When Ag₃Pb₂Mg₂F₁₁ (P1̄, No. 2) is calculated with r²SCAN, the average volume per atom is 13.4 A^3/atom.
When HfMoSi (P6̄2m, No. 189) is calculated with r²SCAN, the ρ is 10.18 g/cm^3, the cohesive energy is 6.21 eV/atom and the N(E_F) is 0.792 per eV per atom.